{"compound": "UOI", "space_group": "C2/m", "method": "r²SCAN+rVV10", "hole mass (along b) [m_e]": 3.6}
{"compound": "Na3Y3TcO8", "space_group": "R-3m", "method": "DFT-r2SCAN", "hole mass (in the ab plane) [m_e]": 2.5, "hole mass (along c) [m_e]": 6.5}
{"compound": "CsRbGeO2Se", "space_group": "C2/m", "method": "r²SCAN+rVV10", "hole mass (at 6° from the normal to the ab plane) [m_e]": 2.3, "hole mass (along b) [m_e]": 8.1, "hole mass (at 6° from a) [m_e]": 9.1}
{"compound": "C12H16N4O6S", "space_group": "P2_1", "method": "r²SCAN+rVV10", "hole mass (at 3° from [10−1]) [m_e]": 1.4, "hole mass (at 15° from [101]) [m_e]": 9.1}
{"compound": "BaAg(SeO3)2", "space_group": "C2/c", "method": "DFT-r2SCAN", "hole mass (along b) [m_e]": 6.8, "hole mass (at 21° from the normal to the bc plane) [m_e]": 24}
{"compound": "CsNaRuCl6", "space_group": "C2", "method": "r²SCAN+rVV10", "hole mass (along a) [m_e]": 3.5, "hole mass (normal to the ab plane) [m_e]": 22}
{"compound": "Bi3AlSe6", "space_group": "Cmc2_1", "method": "r²SCAN+rVV10", "hole mass (along c) [m_e]": 0.36, "hole mass (along a) [m_e]": 2.8, "hole mass (along b) [m_e]": 4.4}
{"compound": "ordered Ba0.5Sr0.5Si2", "space_group": "Pnma", "method": "DFT-r2SCAN", "hole mass (along a) [m_e]": 0.56, "hole mass (along b) [m_e]": 1.1, "hole mass (along c) [m_e]": 1.1}
{"compound": "BaPbCl4", "space_group": "P4/mmm", "method": "r²SCAN+rVV10", "hole mass (in the ab plane) [m_e]": 1.4, "hole mass (along c) [m_e]": 1.8}
{"compound": "Sr2PmPaS6", "space_group": "P2_1/c", "method": "r²SCAN+rVV10", "hole mass (at 5° from the normal to the ab plane) [m_e]": 0.77, "hole mass (at 5° from a) [m_e]": 5.0, "hole mass (along b) [m_e]": 5.2}
{"compound": "LaAl(BO3)2", "space_group": "R-3", "method": "DFT-r2SCAN", "hole mass (in the ab plane) [m_e]": 3.0, "hole mass (along c) [m_e]": 8.8}
{"compound": "YAlSe3", "space_group": "Cmc2_1", "method": "r²SCAN+rVV10", "hole mass (along b) [m_e]": 0.94, "hole mass (along a) [m_e]": 1.1, "hole mass (along c) [m_e]": 2.2}